a free-standing (111) film of 2 cation layers cut from polar orthorhombic (Pca21) ZrO2, polar axis c, with 1 × (OH⁻ added on the positive face and H⁺ added on the negative face) per 46 Å² cell by HSE06 on r2SCAN+rVV10 geometries (remark: not checked against measurements; sensitive to the arrangement of H) -> vacuum level difference between the polar faces (positive minus negative) 0.34 eV, Δ(E_vac − E_VBM) relative to the bare film (bulk VBM, mean of the two faces) -0.55 eV
freestanding HfO₂ membrane with (011) faces and 8 cation layers, derived from the polar oIII polymorph (Pca2_1), 1 by 2 cell, polar axis c, positive face takes up 3 OH⁻ and negative face an equal number of H⁺ per 74 Å² cell by r2SCAN on r2SCAN+rVV10 geometries (remark: not checked against measurements; it may have no barrier to the lower form; sensitive to the arrangement of H; only metastable) -> vacuum level difference between the polar faces (positive minus negative) 2.23 eV